First-principles data

Crystal & Symmetry & Case & Functional & Work function [eV] \\
\hline
marcasite-type RuSb2 & Pnnm & (100) surface, 9.0 Å film & PBE & 4.55 \\
In & - & film, in (10$\bar{1}$1) orientation,, ~12 Å thick, outermost In replaced by Sn & PW91 & 4.08 \\